Calculated properties

According to DFT-HSE06, the oxygen vacancy near the interface between a HfO₂/SiO₂ stack and Si₀.₅Ge₀.₅(001) strained to the silicon lattice (0.1 Å into the amorphous SiO2 from interface 1, the upper (001) face of Si0.5Ge0.5 against SiO2, at a site bonded to 2 Si, Fermi level at the VBM of Si0.5Ge0.5, against O2 molecules) (remark: one site in one model; not converged with the cell's size; not checked against measurements) has an E_f (q = -2) of 8.15 eV.
At the HISS level, an O vacancy near the interface of SiO2 on 4H-SiC(11-20) (4.9 Å into the amorphous SiO2 from interface 1, at a site bonded to 2 Si, Fermi level at the VBM of 4H-SiC, against O2 molecules) (remark: one site in one model; not converged with the cell's size; not checked against measurements) shows an E_f (q = +2) of 2.30 eV.
At the optB88-vdW//rev-vdW-DF2 level, C2 adsorbed on Si-terminated CoSi2(111) precovered with 16.1 Si per nm² (1.12 nm² cell) (remark: the same calculation in rev-vdW-DF2 missed its lab check on clean surfaces) shows an energy of formation from CH₄(g) and H₂(g) of 5.02 eV and an adsorption energy relative to that on the clean surface (positive = destabilized) of 0.97 eV.
At the r2SCAN+rVV10//rev-vdW-DF2 level, star-C4 adsorbed on Si-terminated tetragonal WSi2(112) (star-C4: three bare carbon atoms around a fourth) (remark: the same calculation in rev-vdW-DF2 missed its lab check; the surface itself rearranges) shows an energy of formation from CH₄(g) and H₂(g) of 8.57 eV.
According to HSE06 (relaxed in HSE06), a single F-for-O substitution in an amorphous InGaZnO₄ model obtained by cooling at 270 K ps⁻¹ (O site, original bond lengths 1.82 Å (Ga), 2.13 Å (In), 2.18 Å (In), Fermi energy at the CBM, relative to ½F₂ and ½O₂) (remark: a learned potential made the glass; not checked against measurements; one site in one model) has an E_f (q = +1) of -1.16 eV and an E_f (q = -1) of -0.19 eV.
According to optB88-vdW//rev-vdW-DF2, CHCHCCH₂O on Ru(101̄5) (remark: the same calculation in rev-vdW-DF2 missed its lab check) has a formation energy E_f with respect to gaseous CH₄, H₂O and H₂ of 2.94 eV.
According to HISS, interstitial O in amorphous Ga-Zn oxide (Ga:Zn = 5:1) (at a site where it rests at charge 0 as a peroxide ion, with O bonded to Zn at 2.05 Å, Ga at 2.11 Å, Ga at 2.34 Å, and O bonded to Ga at 1.83 Å, Fermi level at the conduction band minimum, against ½O2) (remark: a learned potential made the glass; not checked against measurements, and a related check on crystals missed; a single hole may be bound too weakly; one site in one model) has an E_f (q = -1) of -0.45 eV.
At the DFT-r2SCAN level, interstitial O in amorphous In-Ga-Zn oxide (In:Ga:Zn = 3:2:1) (at a site where it rests at charge 0 as a peroxide ion, with O bonded to Ga at 1.97 Å, Ga at 2.02 Å, Zn at 2.15 Å, and O bonded to In at 2.18 Å, Zn at 2.24 Å, Fermi level at the conduction band minimum, against ½O2) (remark: a learned potential made the glass; not checked against measurements, and a related check on crystals missed; a single hole may be bound too weakly; one site in one model) shows an E_f (q = -1) of 0.46 eV.